Compound	Space group	Method	Spin polarisation of a current along its best direction [%]	Largest altermagnetic splitting [eV]	Mean altermagnetic splitting [eV]	Lead of the best altermagnetic order over the best other [meV per magnetic atom]
NaPrMn₂Se₄	#74	r2SCAN meta-GGA	0.0	0.00	0.000	-2.7
paramontroseite vanadium(IV) oxide	#62	r²SCAN+U	0.0	0.00	0.000	-14.6